First-principles data

Compound	Case	Theory	Remark	Result
Cu native-oxide surrogate, Cu2O(100) with 5.6 bridging OH per square nanometer	reaction MoOCl4 → MoOCl3* + Cl*, 1.43 nm² cell, gas at 10 Pa	transition-state theory on r2SCAN+rVV10	this method missed its lab check on sticking probabilities; a spin crossing wasn't calculated; an electron probably moves on adsorption	log10 of the prefactor of the reaction from the adsorbed state in s⁻¹ (250 °C) 12.5; log10 of the rate constant of the reaction from the adsorbed state in s⁻¹ (250 °C) 7.2
amorphous TiO2 with 4.1 OH per nm²	reaction [C2H5O]* + MoCl5 → Cl* + [C2H5O]MoCl4 at a full inhibitor layer of ethanol (bound by EtOH + OH* → C2H5O* + H2O; 4.1 per nm²), 1.46 nm² cell, gas at 10 Pa	transition-state theory on r2SCAN+rVV10	not checked against measurements; from a constrained structure, not a true saddle; one patch of a glass that a learned potential made; the constraint may raise the top; the products lie above the transition state; with estimated vibrations	log10 of the prefactor of the reaction from the adsorbed state in s⁻¹ (400 °C) 13.2
methylated a-SiO2 slab modeling SiOCH, bearing 2.8 Si-CH3 groups and 1.4 OH groups per nm²	reaction O-[C6H15Si]* + Ru(EtCp)2 → O-Ru(EtCp)* + [C6H15Si]EtCp (Ru(EtCp)2 = bis(ethylcyclopentadienyl)ruthenium) at a full inhibitor layer of (tert-butyl)(dimethylamino)dimethylsilane (bound by SiMe2(tBu)(NMe2) + H* → SiC6H15* + C2H7N; 0.7 per nm²), 1.45 nm² cell, gas at 10 Pa	transition-state theory on r2SCAN+rVV10	not checked against measurements; a structure isn't fully relaxed; from a constrained structure, not a true saddle; one patch of a glass that a learned potential made; the slab may have a lower form; with estimated vibrations	log10 of the prefactor of the reaction from the adsorbed state in s⁻¹ (250 °C) 13.2; log10 of the rate constant of the reaction from the adsorbed state in s⁻¹ (250 °C) -19.2
bare TiN(100)	reaction HexSH → SH* + C6H13* (HexSH = hexanethiol), 1.16 nm² cell, gas at 10 Pa	transition-state theory on r2SCAN+rVV10	this method missed its lab check on sticking probabilities; crowded by its periodic images; with estimated vibrations	log10 of the prefactor of the reaction from the adsorbed state in s⁻¹ (250 °C) 12.8; log10 of the rate constant of the reaction from the adsorbed state in s⁻¹ (250 °C) 4.0
β-Si3N4(0001) with 6.0 OH and 6.0 NH per nm²	reaction O-[C3H9Si]* + Ru(EtCp)2 → O-Ru(EtCp)* + [C3H9Si]EtCp (Ru(EtCp)2 = bis(ethylcyclopentadienyl)ruthenium) at a full inhibitor layer of (dimethylamino)trimethylsilane (bound by SiMe3(NMe2) + H* → SiC3H9* + C2H7N; 2.0 per nm²), 1.50 nm² cell, gas at 10 Pa	transition-state theory on r2SCAN+rVV10	not checked against measurements; from a constrained structure, not a true saddle; the slab has a lower form; with estimated vibrations	log10 of the prefactor of the reaction from the adsorbed state in s⁻¹ (250 °C) 13.2; log10 of the rate constant of the reaction from the adsorbed state in s⁻¹ (250 °C) -38.3
bare Cu(111) slab	reaction Zr(NMe2)4 → Zr(NMe2)3* + NMe2* (Zr(NMe2)4 = tetrakis(dimethylamido)zirconium), 0.88 nm² cell, gas at 10 Pa	transition-state theory on r2SCAN+rVV10	this method missed its lab check on sticking probabilities; crowded by its periodic images	log10 of the prefactor of the reaction from the adsorbed state in s⁻¹ (250 °C) 12.7; log10 of the rate constant of the reaction from the adsorbed state in s⁻¹ (250 °C) 7.1
bare Ru(0001) slab	reaction Ru(chd)(CO)3 → Ru(chd)(CO)2* + CO* (Ru(chd)(CO)3 = tricarbonyl(1,3-cyclohexadiene)ruthenium) at a full inhibitor layer of acetic acid (bound by AcOH → C2H3O2* + ½ H2; 7.6 per nm²), 1.57 nm² cell, gas at 10 Pa	transition-state theory on r2SCAN+rVV10	not checked against measurements; a surface atom is drawn up, over an unknown barrier; from a constrained structure, not a true saddle; the inhibitors move aside, over an unknown barrier; the top may be a constrained point on the way into the layer; with estimated vibrations	log10 of the prefactor of the reaction from the adsorbed state in s⁻¹ (250 °C) 10.2; log10 of the rate constant of the reaction from the adsorbed state in s⁻¹ (250 °C) -30.3
bare W(110) slab	reaction MoCl5 → MoCl4* + Cl* at a full inhibitor layer of butylamine (bound by BuNH2 → C4H10N* + ½ H2; 6.1 per nm²), less one molecule per cell,, 1.48 nm² cell, gas at 10 Pa	transition-state theory on r2SCAN+rVV10	not checked against measurements; from a constrained structure, not a true saddle; other bonds change too; the adsorbed precursor is ionized, so this holds only at about one per cell; the inhibitors move aside, over an unknown barrier; the top may be a constrained point on the way into the layer; with estimated vibrations	log10 of the prefactor of the reaction from the adsorbed state in s⁻¹ (400 °C) 12.2; log10 of the rate constant of the reaction from the adsorbed state in s⁻¹ (400 °C) 4.9
wurtzite CoO(0001) with 5.7 bridging OH per nm² (a model of cobalt's native oxide)	reaction MoCl5 → MoCl4* + Cl* at a full inhibitor layer of butanethiol (bound by BuSH + OH* → C4H9S* + H2O; 5.7 per nm²), 1.40 nm² cell, gas at 10 Pa	transition-state theory on r2SCAN+rVV10	not checked against measurements; a higher saddle may lie on the way; a surface atom is drawn up, over an unknown barrier; from a constrained structure, not a true saddle; its electronic state is in doubt; the top may be a constrained point on the way into the layer; with estimated vibrations	log10 of the prefactor of the reaction from the adsorbed state in s⁻¹ (400 °C) 12.7; log10 of the rate constant of the reaction from the adsorbed state in s⁻¹ (400 °C) -3.1
OH-functionalized 4H-SiC(0001) with one group on each top-layer Si atom	reaction O-H* + MoO2Cl2 → O-MoOCl2(OH)*, 0.98 nm² cell, gas at 10 Pa	transition-state theory on r2SCAN+rVV10	this method missed its lab check on sticking probabilities; a higher saddle may lie on the way; a lower path may exist; an unconfirmed saddle; on the hexagonally stacked one of this polytype's two terraces; with estimated vibrations	log10 of the prefactor of the reaction from the adsorbed state in s⁻¹ (250 °C) 10.3; log10 of the rate constant of the reaction from the adsorbed state in s⁻¹ (250 °C) -3.4
a-Ta2O5 (4.7 OH/nm²)	reaction O-H* + Ru(tmm)(CO)3 → O-Ru(CO)3(tmm·H)* (Ru(tmm)(CO)3 = tricarbonyl(trimethylenemethane)ruthenium) at a full inhibitor layer of (dimethylamino)trimethylsilane (bound by SiMe3(NMe2) + H* → SiC3H9* + C2H7N; 3.9 per nm²), 1.27 nm² cell, gas at 10 Pa	transition-state theory on r2SCAN+rVV10	not checked against measurements; a structure isn't fully relaxed; from a constrained structure, not a true saddle; one patch of a glass that a learned potential made; the slab has a lower form; with estimated vibrations	log10 of the prefactor of the reaction from the adsorbed state in s⁻¹ (250 °C) 12.9; log10 of the rate constant of the reaction from the adsorbed state in s⁻¹ (250 °C) -45.6
amorphous HfO2 with 6.7 OH per nm²	reaction O-H* + HfCp2Cl2 → O-Hf(C5H5)2Cl* + HCl (HfCp2Cl2 = dichlorobis(cyclopentadienyl)hafnium) at a full inhibitor layer of aniline (bound by aniline + OH* → C6H6N* + H2O; 4.2 per nm²), less one molecule per cell,, 1.19 nm² cell, gas at 10 Pa	transition-state theory on r2SCAN+rVV10	not checked against measurements; from a constrained structure, not a true saddle; one patch of a glass that a learned potential made; with estimated vibrations	log10 of the prefactor of the reaction from the adsorbed state in s⁻¹ (250 °C) 13.4; log10 of the rate constant of the reaction from the adsorbed state in s⁻¹ (250 °C) -2.8
a-Al2O3 (7.2 OH/nm²)	reaction [C6H5N]H* + AlMe3 → [C6H5N]AlMe2* + CH4 (AlMe3 = trimethylaluminium) at a full inhibitor layer of aniline (bound by aniline + OH* → C6H6N* + H2O; 4.5 per nm²), 1.11 nm² cell, gas at 10 Pa	transition-state theory on r2SCAN+rVV10	not checked against measurements; one patch of a glass that a learned potential made; the slab has a lower form; with estimated vibrations	log10 of the prefactor of the reaction from the adsorbed state in s⁻¹ (250 °C) 13.1; log10 of the rate constant of the reaction from the adsorbed state in s⁻¹ (250 °C) -6.2
hydroxylated m-ZrO2(-111) surface (4.5 bridging OH/nm²)	reaction [C5H13O2Si]* + Ru(EtCp)2 → EtCp* + [C5H13O2Si]Ru(EtCp)* (Ru(EtCp)2 = bis(ethylcyclopentadienyl)ruthenium) at a full inhibitor layer of trimethoxy(propyl)silane (bound by Si(nPr)(OMe)3 + H* → SiC5H13O2* + CH4O; 2.3 per nm²), 1.33 nm² cell, gas at 10 Pa	transition-state theory on r2SCAN+rVV10	not checked against measurements; from a constrained structure, not a true saddle; with estimated vibrations	log10 of the prefactor of the reaction from the adsorbed state in s⁻¹ (250 °C) 12.5; log10 of the rate constant of the reaction from the adsorbed state in s⁻¹ (250 °C) -37.6
bare Mo(110) slab	reaction [S]* + MoO2Cl2 → Cl* + [S]MoO2Cl* at a full inhibitor layer of hexanethiol (bound by HexSH → C6H13* + S* + ½ H2; 2.6 per nm²), 1.54 nm² cell, gas at 10 Pa	transition-state theory on r2SCAN+rVV10	not checked against measurements; from a constrained structure, not a true saddle; with estimated vibrations	log10 of the prefactor of the reaction from the adsorbed state in s⁻¹ (400 °C) 13.2; log10 of the rate constant of the reaction from the adsorbed state in s⁻¹ (400 °C) 9.6
bare Co(0001)	reaction [C2H3O2]* + MoO2Cl2 → Cl* + [C2H3O2]MoO2Cl* at a full inhibitor layer of acetic acid (bound by AcOH → C2H3O2* + ½ H2; 6.8 per nm²), less one molecule per cell,, 1.47 nm² cell, gas at 10 Pa	transition-state theory on r2SCAN+rVV10	not checked against measurements; a lower path may exist; from a constrained structure, not a true saddle; the top may be a constrained point on the way into the layer; with estimated vibrations	log10 of the prefactor of the reaction from the adsorbed state in s⁻¹ (400 °C) 13.0; log10 of the rate constant of the reaction from the adsorbed state in s⁻¹ (400 °C) 5.2